First-principles data

α-cristobalite SiO2(101) with 4.9 single silanols per nm², etch step (*NH)SiF(CH3)2 + H2O(g) → *NH2 + SiF(CH3)2(OH)(g) (H2O breaking the last Si-N back bond), 1.63 nm² cell; HSE06-D3(BJ)//r2SCAN+rVV10 with a CCSD(T) cluster correction (remark: r2SCAN+rVV10 missed its lab check on barriers); reaction barrier measured from the adsorbed initial state 1.35 eV; saddle-point energy relative to the separated-reactant asymptote 0.84 eV; reverse activation energy relative to the adsorbed products 1.46 eV